Simulation summary

Within rev-vdW-DF2, an aluminum atom occupying an antimony lattice site (Al_Sb) in Sn3Sc10Sb3 (space group P31m) (substituted fraction x = 1/9) (remark: doubtful: it includes the strain energy of another functional's geometry) is found to have a substitution energy of 1.19 eV.

SnGeSi4 (space group P-3m1) was studied in DFT-LDA, where its density of states within about 0.4 eV of the Fermi energy equals 0.118 states/eV per atom.

ScLa2Ge2(100) surface (space group P4/mbm) (d_slab = 14.9 Å) was studied in DFT-LDA, where its work function equals 2.72 eV.

A neutral Cd vacancy in Pb4Cd2Se5Te (space group P-3m1) (36-atom cell, from the pure elements) was studied in r2SCAN meta-GGA (remark: doubtful), where its formation enthalpy equals 2.14 eV.

Within r2SCAN meta-GGA, a (100)-oriented slab of Tl2BeSiTe4 (roughly 8 angstroms thick, using the ordered phase's crystallographic axes) is found to have an EA of 4.70 eV.

Within r2SCAN+SOC, Ti substituting for Nb in A15 Nb3Sn (space group Pm-3n) (1 in 24) (remark: doubtful: it includes the strain energy of another functional's geometry) is found to have a substitution energy of -0.11 eV.

NbTi(110) surface (space group P4/mmm) (d_slab = 9.7 Å) was studied in GGA-PBEsol, where its calculated VBM–CBM gap equals 0.00 eV.

Sn2Pb3SSe4(100) surface (space group I4/mmm) (d_slab = 6.4 Å) was studied in HSEsol, where its calculated VBM–CBM gap equals 0.00 eV.

Within MS0, the (110) surface of CaScHf2N4 (space group Imma) (11.4 Å film) is found to have a density of states within about 0.2 eV of the Fermi energy of 0.118 states/eV per atom.

Ag3ScCa2 (space group P4/mmm) was studied in HSE06 hybrid DFT, where its C33 equals 72.39 GPa, its C44 equals 14.46 GPa and its Poisson's ratio (Voigt–Reuss–Hill average) equals 0.335.

A neutral phosphorus antisite on the indium site (P_In) (site 2 of 3) in AlInPSb (space group Pmm2) (24-atom supercell) was studied in r2SCAN meta-GGA, where its net magnetic moment of the simulation cell (spin only) equals 0.000 μ_B and its maximum atom-resolved spin moment equals 0.000 μ_B.

delta-Al3Ni2 (space group P-3m1) was studied in r2SCAN meta-GGA, where its V/N equals 13.5 A^3/atom.